transition-state theory on rev-vdW-DF2//r2SCAN+rVV10 run on clean (110) surface of molybdenum, bis(cyclopentadienyl)dihydridomolybdenum adsorbed on a full inhibitor layer of aniline (bound by aniline → C6H6N* + ½ H2; 2.6 per nm²), less one molecule per cell,, 1.54 nm² cell (remark: not checked against measurements; with estimated vibrations) finished: E_a(molecular desorption, 250 °C) in the Arrhenius rate law = 2.10 eV, decadic logarithm of the molecular desorption rate constant in s⁻¹ at 150 °C = -6.6, decadic logarithm of the molecular desorption rate constant in s⁻¹ at 250 °C = -1.8, decadic logarithm of the molecular desorption rate constant in s⁻¹ at 350 °C = 1.5
r2SCAN+rVV10 run on amorphous silicon oxycarbide with 9% C and no H (modelled as Si42C10O64), reaction Si-O + HCl → Si-Cl + H-O of one molecule with one Si-O bond, at one 1.67 Å bond picked as typical, with the attacked Si bonded to 3 O and 1 C, and the leaving O to 2 Si at an angle of 131° to the bond, with the molecule beside it, before it reacts (remark: the glass is a bond-switching model) finished: net atomic charge on the attacked Si (Bader) = 3.09 e, Bader charge of the leaving oxygen = -1.62 e, atoms-in-molecules (AIM) net charge of the molecule's chlorine = -0.42 e, partial charge (Bader) on the transferred H = 0.40 e
LAK on r2SCAN geometries run on F-43m SiGe host with antimony incorporated at 1.56% of the germanium lattice positions (3.7×10²⁰ cm⁻³), ordered alloy, periodic array of neutral dopants, at the undoped r2SCAN lattice, no spin-orbit coupling (remark: not checked against measurements) finished: cell volume times rms matrix element of the dopant potential between conduction states separated by 0.57 Å⁻¹ and lying 0.04 eV from the band edge = 6 eV Å³
HSE06 run on zinc-blende GaAs (F-43m), Sn on Ga's site finished: Sn–As nearest-neighbour bond length for charge +1 = 2.58 Å, displacement of Sn from the lattice site in charge state +1 = 0.03 Å
HSE06 on r2SCAN geometries run on amorphous In-Ga-Zn oxide (In:Ga:Zn = 4:2:3), Ga atom (bonded to 4 O; 3.58 Å from the defect) at an O vacancy holding two H (charge +2; as one H on metal and a hydroxyl; the missing O was bonded to 3 In; nearest metals In at 2.1 Å, In at 2.5 Å, Zn at 2.8 Å, In at 2.9 Å and Zn at 3.4 Å) (remark: such values missed their lab check; a learned potential made the glass) finished: ⁷¹Ga quadrupolar coupling constant C_Q = 16.5 MHz
rev-vdW-DF2 run on otherwise H-terminated Si(001)-2×1, band of the rock of CH3 bonded to Si (mixed with the wag of SiH2 bonded to C and Ge; Si-C stretch of CH3 bonded to Si; the lower in wavenumber of 2 such; one mode per cell) at the reacting site after the step SiH3CH3(g) → SiH2CH3* + H* (at the two atoms of one dimer (bare Ge and bare Ge)), 2.4 nm² cell (remark: not checked against measurements; the product may have lower forms) finished: per-cell infrared absorption intensity for light polarized normal to the surface = 7.3 km/mol
LDA run on lutetium-doped AlN, hexagonal BN-like polymorph with planarity enforced, 33.3% cation-site doping, clamped to the wurtzite phase's (0001) plane at 0% biaxial strain, one quasi-random Al32Lu16N48 cell (remark: not checked against measurements) finished: energy referenced to the wurtzite film = 283.3 meV per formula unit
r2SCAN-D4//ωB97X-D3(BJ) run on gas-phase ion-pair formation e⁻ + Al(MeCp)Me2 → Al(MeCp)Me⁺ + CH3⁻ + e⁻ (remark: not checked against measurements) finished: 0 K thermochemical threshold energy = 8.17 eV